Q: What does DFT-HSE06 give for ordered Cs$_{2}$AuAs$_{0.5}$P$_{0.5}$ (space group Amm2) (-2.4% [100] uniaxial strain)?
A: The longest As–neighbour distance in the first coordination sphere is 2.512 angstrom.

Q: What does DFT-r2SCAN give for ordered Zr$_{2}$FePtSb$_{0.5}$As$_{1.5}$ (space group C2) ((100) biaxial strain, ε = -1.5%)?
A: The longest As–neighbour distance in the first coordination sphere is 3.231 angstrom and the relative change in the (100) interplanar spacing is 1.347 %.

Q: What does DFT-HSE06 give for Ga6PAs5 (space group C2) (+1% uniaxial strain along [100])?
A: The longest As–neighbour distance in the first coordination sphere is 2.469 angstrom and the mean strain normal to the load axis is -0.251 %.

Q: What does DFT-r2SCAN give for In$_{3}$B$_{2}$As$_{5}$ (space group Imm2)?
A: The longest As–neighbour distance in the first coordination sphere is 2.247 angstrom.

Task: estimate the DFT-r2SCAN result for Y$_{6}$As$_{2}$Sb$_{3}$Bi (space group C2/m) ((001) biaxial strain, ε = -1%).
Answer: longest As–neighbour distance in the first coordination sphere 2.979 angstrom and relative change in the (001) interplanar spacing 0.724 %

Task: estimate the DFT-r2SCAN result for molybdenum diarsenide (space group Cmc2$_{1}$) ((001) biaxial strain, ε = -2%).
Answer: longest As–neighbour distance in the first coordination sphere 2.588 angstrom and relative change in the (001) interplanar spacing 1.542 %

Task: estimate the DFT-r2SCAN result for CdSnAsSb (space group Cc) (+2% uniaxial strain along [001]).
Answer: longest As–neighbour distance in the first coordination sphere 2.670 angstrom and mean strain normal to the load axis -0.568 %

Q: What does DFT-HSE06 give for B$_{4}$BiAsSb$_{2}$ (space group Amm2) ((001) biaxial strain, ε = +0.8%)?
A: The longest As–neighbour distance in the first coordination sphere is 2.206 angstrom and the relative change in the (001) interplanar spacing is -0.474 %.

Q: What does DFT-r2SCAN give for niobium diarsenide (space group C2/m) ((100) biaxial strain, ε = -3%)?
A: The longest As–neighbour distance in the first coordination sphere is 3.101 angstrom and the relative change in the (100) interplanar spacing is 1.759 %.

Q: What does DFT-PBEsol give for ordered In$_{0.75}$Ga$_{0.25}$As (space group Amm2) ((001) biaxial strain, ε = +4.5%)?
A: The longest As–neighbour distance in the first coordination sphere is 2.729 angstrom and the relative change in the (001) interplanar spacing is -4.173 %.

Task: estimate the r2SCAN+D3(BJ) result for C$_{4}$H$_{4}$As$_{8}$ (space group P2$_{1}$/c) (at 2 gigapascals).
Answer: longest As–neighbour distance in the first coordination sphere 2.660 angstrom and ΔV/V$_{0}$ -11.24 %

Task: estimate the DFT-HSE06 result for ordered Ga$_{0.2}$Al$_{0.8}$As$_{0.8}$Sb$_{0.2}$ (space group Imm2) ((001) biaxial strain, ε = -1.5%).
Answer: longest As–neighbour distance in the first coordination sphere 2.463 angstrom and relative change in the (001) interplanar spacing 1.434 %

Task: estimate the r2SCAN+D3(BJ) result for arsenic monoselenide (space group P2$_{1}$/c) (-1% [010] uniaxial strain).
Answer: longest As–neighbour distance in the first coordination sphere 2.585 angstrom

Q: What does DFT-HSE06 give for InGa4P2As3 (space group Imm2) (-2% uniaxial strain along [010])?
A: The longest As–neighbour distance in the first coordination sphere is 2.593 angstrom and the mean strain normal to the load axis is 0.541 %.

Q: What does DFT-r2SCAN give for In$_{4}$NP$_{2}$As (space group Pm) ((100) biaxial strain, ε = -2%)?
A: The longest As–neighbour distance in the first coordination sphere is 2.641 angstrom and the relative change in the (100) interplanar spacing is 1.165 %.

Task: estimate the DFT-r2SCAN result for GaB$_{4}$AsSb$_{4}$ (space group Cm) ((001) biaxial strain, ε = -2.4%).
Answer: longest As–neighbour distance in the first coordination sphere 2.171 angstrom and relative change in the (001) interplanar spacing 1.271 %

Q: What does DFT-HSE06 give for ordered RbSr$_{0.5}$Ca$_{0.5}$As$_{0.5}$P$_{0.5}$ (space group Pm) (-1.5% [100] uniaxial strain)?
A: The longest As–neighbour distance in the first coordination sphere is 3.398 angstrom and the mean strain normal to the load axis is 0.490 %.

Q: What does DFT-r2SCAN give for Ga6As3P2Sb (space group Cm) (+2% uniaxial strain along [001])?
A: The longest As–neighbour distance in the first coordination sphere is 2.609 angstrom and the mean strain normal to the load axis is -0.423 %.

Task: estimate the DFT-r2SCAN result for BaGeAs$_{2}$O$_{8}$ (space group C2/m) ((001) biaxial strain, ε = +1.6%).
Answer: longest As–neighbour distance in the first coordination sphere 1.726 angstrom and relative change in the (001) interplanar spacing -0.831 %

Q: What does DFT-PBEsol give for ordered Ga$_{0.5}$Al$_{0.5}$P$_{0.5}$As$_{0.5}$ (space group Pmm2) ((001) biaxial strain, ε = -2%)?
A: The longest As–neighbour distance in the first coordination sphere is 2.424 angstrom and the relative change in the (001) interplanar spacing is 1.889 %.

Task: estimate the r2SCAN+D3(BJ) result for ZrNiAs (space group Cmcm) ((001) biaxial strain, ε = +0.8%).
Answer: longest As–neighbour distance in the first coordination sphere 2.228 angstrom and relative change in the (001) interplanar spacing -1.039 %

Q: What does DFT-r2SCAN give for In$_{3}$PAsSb (space group Pm) ((001) biaxial strain, ε = +1%)?
A: The longest As–neighbour distance in the first coordination sphere is 2.708 angstrom and the relative change in the (001) interplanar spacing is -0.570 %.

Task: estimate the rVV10 result for C8H4As2 (space group P21/c) (at 3 GPa).
Answer: longest As–neighbour distance in the first coordination sphere 1.734 angstrom and ΔV/V$_{0}$ -16.98 %

Task: estimate the DFT-r2SCAN result for La4AsPTe2 (space group Pmm2) (-2% biaxial strain in the (001) plane).
Answer: longest As–neighbour distance in the first coordination sphere 3.103 angstrom and relative change in the (001) interplanar spacing 1.599 %

Task: estimate the DFT-r2SCAN result for Ga5AlN2As4 (space group Cm) (+1.5% uniaxial strain along [001]).
Answer: longest As–neighbour distance in the first coordination sphere 2.556 angstrom and mean strain normal to the load axis -0.389 %

Q: What does DFT-HSE06 give for ordered In$_{0.25}$Al$_{0.75}$P$_{0.5}$Sb$_{0.25}$As$_{0.25}$ (space group Cm) ((100) biaxial strain, ε = +1%)?
A: The longest As–neighbour distance in the first coordination sphere is 2.486 angstrom and the relative change in the (100) interplanar spacing is -0.503 %.

Q: What does DFT-r2SCAN give for Ga$_{2}$Al$_{4}$N$_{3}$As$_{3}$ (space group Cm) (+1% [010] uniaxial strain)?
A: The longest As–neighbour distance in the first coordination sphere is 2.485 angstrom and the mean strain normal to the load axis is -0.302 %.

Q: What does DFT-r2SCAN give for SrPd$_{2}$AsP$_{3}$ (space group Imm2) ((010) biaxial strain, ε = -0.8%)?
A: The longest As–neighbour distance in the first coordination sphere is 2.495 angstrom and the relative change in the (010) interplanar spacing is 0.505 %.

Task: estimate the DFT-r2SCAN result for ordered Ga$_{0.625}$Al$_{0.375}$As (space group Cm) (at 8 gigapascals).
Answer: longest As–neighbour distance in the first coordination sphere 2.395 angstrom and ΔV/V$_{0}$ -8.503 %

Task: estimate the DFT-r2SCAN result for Sr$_{3}$Ga$_{2}$As$_{4}$ (space group C2/m) (+1% [010] uniaxial strain).
Answer: longest As–neighbour distance in the first coordination sphere 2.650 angstrom and mean strain normal to the load axis -0.004 %

Q: What does HSE06+D3 give for AuAsS (space group Pca21) (-1.5% biaxial strain in the (001) plane)?
A: The longest As–neighbour distance in the first coordination sphere is 2.479 angstrom and the relative change in the (001) interplanar spacing is 0.498 %.

Q: What does DFT-PBEsol give for ordered Al$_{0.625}$Ga$_{0.375}$P$_{0.5}$As$_{0.5}$ (space group P1)?
A: The longest As–neighbour distance in the first coordination sphere is 2.685 angstrom.